Ga2Al3N5 [Imm2], +2.25% shear strain between [001] and [100] | mBJ (remark: doubtful) | reciprocal of the direction-averaged inverse hole effective mass: 0.717 mₑ
SiH8 [I-4m2] | MS1 (remark: doubtful) | reciprocal of the direction-averaged inverse hole effective mass: 4.360 mₑ
CH6BF4N3 [R3m], at 2 GPa | r2SCAN | reciprocal of the direction-averaged inverse hole effective mass: 3.238 mₑ
Li2ThBi2 [P-3m1], at 3 GPa | r²SCAN+rVV10 | reciprocal of the direction-averaged inverse hole effective mass: 0.275 mₑ
B2 magnesia, at 12 GPa | PBEsol | reciprocal of the direction-averaged inverse hole effective mass: 1.092 mₑ
InAlSbAs [P3m1] | HLE17 (remark: doubtful: the gap is so narrow that the bands may be inverted) | reciprocal of the direction-averaged inverse hole effective mass: 0.082 mₑ
LiNbO3-type zinc tin trioxide | HSE06 (remark: doubtful) | reciprocal of the direction-averaged inverse hole effective mass: 2.405 mₑ
SrPbIn2Al2Te8 [P422] | PBEsol | reciprocal of the direction-averaged inverse hole effective mass: 0.533 mₑ | VRH shear modulus G: 15.59 GPa | Young's modulus (Voigt–Reuss–Hill average): 39.33 GPa | elastic constant C11: 42.36 GPa | elastic constant C12: 19.92 GPa
NaSbV4O12 [P-1] | r2SCAN | reciprocal of the direction-averaged inverse hole effective mass: 3.820 mₑ
ZrTiGe2O8 [I-4], +2.4% biaxial strain parallel to (001), zero out-of-plane strain | TM | reciprocal of the direction-averaged inverse hole effective mass: 0.981 mₑ
Zr2HfS4Se2 [Cm] | r²SCAN+D3(BJ) (remark: doubtful) | reciprocal of the direction-averaged inverse hole effective mass: 0.492 mₑ
CdZnSnO4 [P2/m] | PBEsol | reciprocal of the direction-averaged inverse hole effective mass: 1.690 mₑ | median of the optical transition energies: 7.173 eV
MgGa2Se2S2 [C2] | MS2 (remark: doubtful) | reciprocal of the direction-averaged inverse hole effective mass: 0.605 mₑ
LuAlB2O6 [R-3] | r²SCAN+D4 (remark: doubtful) | reciprocal of the direction-averaged inverse hole effective mass: 2.283 mₑ
C3H6N8 [P-1], at 2 GPa | r²SCAN+D3(BJ)-ATM (remark: doubtful) | reciprocal of the direction-averaged inverse hole effective mass: 3.220 mₑ
CaAgTeBr [R-3m] | rev-vdW-DF2 | reciprocal of the direction-averaged inverse hole effective mass: 0.503 mₑ